DFT results

1. ReMo3S8 (space group Imm2), under uniaxial strain of +1.5% in the [100] direction: rev-vdW-DF2 energy relative to the unstrained cell 2.037 meV/atom, uniaxial stress, positive in tension 2.118 GPa
2. ZnCdO2 (space group P-4m2), under uniaxial strain of -0.75% in the [100] direction: PBEsol energy relative to the unstrained cell 0.218 meV/atom, uniaxial stress, positive in tension -0.587 GPa
3. ZnCa4O5 (space group I4/mmm), under uniaxial strain of +1.6% in the [001] direction: PET-OMat-S (machine-learned potential) energy relative to the unstrained cell 1.678 meV/atom, uniaxial stress, positive in tension 2.443 GPa
4. VPbS2 (space group P63/mmc), -3% biaxial strain in the (11-20) plane: PET-MAD-S 1.6 (machine-learned potential) energy relative to the unstrained cell 18.81 meV/atom, mean in-plane stress, positive in tension -5.196 GPa
5. Ni3Pt2Fe5 (space group P4/mmm), (001) in-plane biaxial strain of +1%: PET-OMat-S (machine-learned potential) energy relative to the unstrained cell 2.007 meV/atom, mean in-plane stress, positive in tension 2.587 GPa
6. α-trisilicon tetranitride (space group P31c), under biaxial strain of -1.5% in the (11-20) plane, other dimensions fixed: PET-OMAD-S (machine-learned potential) energy relative to the unstrained cell 8.165 meV/atom, mean in-plane stress, positive in tension -8.480 GPa
7. Mg2GeSiO6 (space group R3), +3% [11-20]/[0001] shear strain: MACE-MPA-0 (machine-learned potential) energy relative to the unstrained cell 2.303 meV/atom, shear stress 2.579 GPa
8. SnMg2Li (space group Cm), +4.5% [100]/[010] shear strain: PET-MAD-S 1.6 (machine-learned potential) (remark: doubtful: it relaxed to a cell whose proportions differ from the given one's by over 8%) energy relative to the unstrained cell 1.712 meV/atom, shear stress 0.566 GPa